Computed values

Crystal	Theory	Remark	Result
orthorhombic Bi2Al4O9 (010) with a cubic CuAu3 (110) overlayer	r2SCAN+rVV10	-	shortest distance across 2.02 Å; interface dipole 1.23 eV
cubic YH2 (111) on top of orthorhombic BaPdS2 (110)	r2SCAN+rVV10 with HSE06 band edges	this method failed a lab check: a barrier's change between two metals on one substrate	electron barrier -0.03 eV; hole barrier 1.24 eV
crystalline TiN gate on Al2O3, interfacial oxygen 7 nm⁻²	r2SCAN with HSE06 band edges	a learned potential made the glass; doubtful	hole barrier 2.732 eV
ZrGe2 on CdS(000-1)	r2SCAN	-	interface energy -1.04 J/m²